Computed values

a-Al2O3 with 7.2 surface OH sites per nm², band of the bend of OH bonded to two Al (the 2nd highest in wavenumber of 4 such; one mode per cell) at the reacting site after the step O-H* + HfCl4 → O-HfCl3* + HCl, simulation cell of 1.1 nm² | r2SCAN+rVV10 (remark: not checked against measurements; one small patch, and a learned potential made the glass; other bonds also changed, which the equation doesn't show; the product may have lower forms) | infrared band strength per cell for out-of-plane polarisation: 24 km/mol